Calculated properties

- Fe4O5 (P21): r²SCAN+U calculated band gap 0.93 eV
- In2Sn (P-3m1, trigonal), (10-13)-oriented surface: r²SCAN+rVV10 work function 4.05 eV
- AgCuP2S2 (P31, trigonal): r2SCAN bulk modulus 78 GPa
- tetragonal perovskite lead(II) titanate: Meep, on r²SCAN with the gap of HSE06 wire-grid extinction ratio at 248 nm 23.7 dB, wire-grid transmittance at 248 nm 41 %
- Y2Mg2Zn15 (R-3m, rhombohedral): r2SCAN formation energy -0.27 eV per atom
- Pt2Te (Cmcm, orthorhombic): r²SCAN+D4 spin polarisation of the current, negative for the minority spin 0.00 %, root-mean-square Fermi velocity 4.02 10⁵ m/s, plasma frequency along a 3.65 eV, plasma frequency along b 2.78 eV, plasma frequency along c 4.16 eV, lowest plasma frequency of any direction 2.78 eV
- caesium perrhenate (R3, rhombohedral): PBE0 calculated least direct gap 7.03 eV, density 4.43 g/cm³, energy above competing phases 17 meV/atom; vs experiment: CsReO4 (orthorhombic H0_4, Pnma): density = 4.99 g/cm³
- Sc4GeS3 (I4/mmm): phonons alone in r²SCAN, at 300 K mean free path of electrons at 300 K in r2SCAN, with any correction for spin-orbit coupling 7.3 nm, phonon-limited resistivity at 300 K in r2SCAN, with any correction for spin-orbit coupling 21.85 μΩ cm
- Ga3PTe3 (Cc), temperature: 900, bands: hse06, carriers: holes, doping: 19: strained cells' levels (r²SCAN, without spin-orbit coupling) holes' deformation potential 2.2 eV
- ScIrAl (Cmcm, orthorhombic): r2SCAN formation energy -0.99 eV per atom
- NaCaI3 (Fddd): r2SCAN bulk modulus 12 GPa
- C14 Laves phase TmRe2: r2SCAN volume 18.1 Å³ per atom
- ordered Cd0.4Zn0.6In0.2Ga0.8AsS (Pmm2, orthorhombic), carriers: holes: HSE06 with spin-orbit coupling where it matters, at 300 K density-of-states mass of the holes in HSE06 0.58 mₑ
- ordered Cu2Te2.5Se0.5 (Pmmn, orthorhombic), (021)-oriented surface: r2SCAN work function 4.82 eV
- Mn2FeGa (Imm2): r2SCAN density 7.51 g/cm³, energy above competing phases 36 meV/atom, cohesive energy 3.61 eV/atom, states at Fermi level 0.45 per eV per atom
- scandium monosilicide (I41/amd, tetragonal), (112)-oriented surface: r2SCAN work function 4.04 eV
- molybdenum dinitride (P-6m2, hexagonal): r2SCAN lattice thermal conductivity along a at 300 K by the Boltzmann equation in r2SCAN 143.20 W/(m K), lattice thermal conductivity along b at 300 K by the Boltzmann equation in r2SCAN 143.20 W/(m K), lattice thermal conductivity along c at 300 K by the Boltzmann equation in r2SCAN 181.04 W/(m K), free path beyond which half of the heat is carried at 300 K by the Boltzmann equation in r2SCAN 298.6 nm, mean lattice thermal conductivity with one isotope of each element at 300 K by the Boltzmann equation in r2SCAN 213.36 W/(m K), share of the heat-carrying phonons' scattering that is by four-phonon collisions at 300 K by the Boltzmann equation in r2SCAN 0.7 %
- La3InPo6 (Cmc21, orthorhombic): HSE06 calculated least direct gap 1.30 eV
- CaY3O2N2 (R-3m): r2SCAN width of the clear window above the lowest plasmon 1.35 eV, width of the hyperbolic range of photon energy 0.53 eV, chroma C* 58, lightness L* 59, redness a* 22, yellowness b* 54
- CdAlSbTe (R3m), temperature: 300: r2SCAN lattice thermal conductivity in its best direction at 300 K by the Boltzmann equation in r2SCAN 9.54 W/(m K), mean lattice thermal conductivity with one isotope of each element at 300 K by the Boltzmann equation in r2SCAN 8.97 W/(m K), share of the heat-carrying phonons' scattering that is by four-phonon collisions at 300 K by the Boltzmann equation in r2SCAN 19.3 %, free path beyond which half of the heat is carried at 300 K by the Boltzmann equation in r2SCAN 61.3 nm, lattice thermal conductivity along a at 300 K by the Boltzmann equation in r2SCAN 9.54 W/(m K), lattice thermal conductivity along b at 300 K by the Boltzmann equation in r2SCAN 9.54 W/(m K)
- Ti2Pt9Sn (P4/mmm): linear response in r²SCAN electron-phonon coupling λ in r2SCAN 0.17
- ordered Ge0.75Si0.25O2 (Cmmm, orthorhombic): HSE06 calculated band gap 4.53 eV
- Cs5SiAs3 (P-62m, hexagonal): r2SCAN magnetic moment 0.00 μB per atom
- CaPb4Te5 (I4/m, tetragonal): r²SCAN+rVV10 formation energy -0.77 eV per atom